Calculated properties

Q: What does DD-r²SCANH with spin-orbit coupling give for tetragonal sodium tetrafluoroaurate (P4/mcc)?
A: The calculated E_gap is 6.55 eV.

Task: estimate the HSE06 result for monoclinic Cs3N2Br9 (Cm).
Answer: calculated E_gap 2.51 eV